DFT results

lanthanum rhodium silver arsenide (La2Rh4AgAs3) (P-4m2), neutral V(Rh) center (site 1 of 3), vs. pure elements, 30 atoms/cell | GGA-PBEsol (remark: doubtful: it relaxed to a cell whose proportions differ from the given one's by over 8%) | defect formation energy: 1.41 eV
LiO8Sb3 (P2_1/c), neutral O(i) center, vs. pure elements, 48 atoms/cell | HSE (remark: doubtful: it includes the strain energy of another functional's geometry) | defect formation energy: 2.58 eV
ytterbium tin germanide (Yb2SnGe2) (P4/mbm), neutral V(Sn) center, vs. pure elements, 30 atoms/cell | HSE (remark: doubtful: it includes the strain energy of another functional's geometry) | defect formation energy: 1.00 eV
As4Ca3P2Sr3 (P-62m), neutral V(Sr) center, vs. pure elements, 36 atoms/cell | r²SCAN | defect formation energy: 4.52 eV
indium gallium aluminum phosphide (InGaAl5P7) (R3m), neutral V(Al) center (site 4 of 5), vs. pure elements, 42 atoms/cell | BEEF-vdW (remark: doubtful: it includes the strain energy of another functional's geometry) | defect formation energy: 4.94 eV
F13KSb4 (I-4), neutral V(F) center (site 4 of 4), vs. pure elements, 36 atoms/cell | r²SCAN+D3(BJ)-ATM (remark: doubtful: it includes the strain energy of another functional's geometry) | defect formation energy: 4.72 eV
hafnium tantalum carbide (HfTa3C2) (P6_3/mmc), neutral V(C) center, vs. pure elements, 48 atoms/cell | r²SCAN | defect formation energy: 1.90 eV
GeO10Si4 (F222), neutral V(O) center (site 2 of 3), vs. pure elements, 30 atoms/cell | GGA-PBEsol (remark: doubtful: two programs disagree under PBEsol) | defect formation energy: 5.53 eV
La3Pt4Ge2Si2 (Immm), neutral Pt vacancy (4-fold site), 33-atom cell, from the pure elements | GGA-PBEsol | defect formation energy: 2.17 eV
Y2CuZnAs2O2 (P-4m2), neutral Zn vacancy, 32-atom cell, from the pure elements | HSE (remark: doubtful: it includes the strain energy of another functional's geometry) | defect formation energy: 2.37 eV
As3In4N (P-4m2), neutral V(In) center (next to 2 N), vs. pure elements, 32 atoms/cell | PET-OMat-S (machine-learned potential) | defect formation energy: 3.19 eV
yttrium scandium indium nitride (YSc4InN6) (P3m1), neutral V(N) center (site 6 of 6), vs. pure elements, 36 atoms/cell | r²SCAN | defect formation energy: 2.23 eV
Ca2Pd6As3 (P31m), neutral As-on-Pd antisite (10-fold site), 33-atom cell, from the pure elements | HSE (remark: doubtful: it includes the strain energy of another functional's geometry) | defect formation energy: 0.73 eV
Ti-Nb-Au compound Ti5Nb2Au (I4/mmm), neutral V(Ti) center (next to 8 Ti), vs. pure elements, 32 atoms/cell | PET-OMAD-S (machine-learned potential) | defect formation energy: 1.29 eV
V-Mo compound VMo6 (R-3m), neutral v(Mo) center (next to 5 Mo and 3 V), supercell of 28 atoms, under molybdenum-rich conditions | r²SCAN (remark: doubtful) | defect formation energy: 3.82 eV
indium gallium phosphide (InGaP2) (P-4m2), neutral P(In) center (site 1 of 2), vs. pure elements, 32 atoms/cell | GGA-PBEsol (remark: doubtful: the cell, or its vacuum, may be too small for this result) | defect formation energy: 1.98 eV